DFT results

Compound	Space group	Theory	Result
Pt2HfSi	Cmcm	DFT-r2SCAN	ρ 15.59 g cm⁻³; E_hull (compound itself excluded from the hull) 12 meV atom⁻¹; cohesive energy Ec 6.69 eV/atom; density of states at the Fermi energy 0.34 per eV per atom
YGa3	P63/mmc	DFT-r2SCAN	ρ 6.45 g cm⁻³; E_hull (compound itself excluded from the hull) 8 meV atom⁻¹; cohesive energy Ec 3.74 eV/atom; density of states at the Fermi energy 0.25 per eV per atom
Ta5Si3N	P63/mcm	DFT-r2SCAN	ρ 12.96 g cm⁻³; E_hull (compound itself excluded from the hull) 57 meV atom⁻¹; cohesive energy Ec 7.22 eV/atom; density of states at the Fermi energy 0.33 per eV per atom
La1 N3 V1	No. 1	DFT-r2SCAN	ρ 5.98 g cm⁻³; E_hull (compound itself excluded from the hull) 52 meV atom⁻¹; cohesive energy Ec 5.85 eV/atom
La3Ni4P4	Immm	DFT-r2SCAN	ρ 6.76 g cm⁻³; E_hull (compound itself excluded from the hull) 35 meV atom⁻¹; cohesive energy Ec 5.17 eV/atom; density of states at the Fermi energy 0.44 per eV per atom
As7 Bi1 Ga8	No. 216	DFT-r2SCAN	ρ 5.63 g cm⁻³; E_hull (compound itself excluded from the hull) 37 meV atom⁻¹; cohesive energy Ec 3.18 eV/atom
Al4 Fe3 Mn2	No. 139	DFT-r2SCAN	ρ 5.48 g cm⁻³; E_hull (compound itself excluded from the hull) 98 meV atom⁻¹; cohesive energy Ec 4.05 eV/atom; density of states at the Fermi energy 0.58 per eV per atom
Al1 Ga6 La2	No. 164	DFT-r2SCAN	ρ 6.50 g cm⁻³; E_hull (compound itself excluded from the hull) 34 meV atom⁻¹; cohesive energy Ec 3.74 eV/atom; density of states at the Fermi energy 0.27 per eV per atom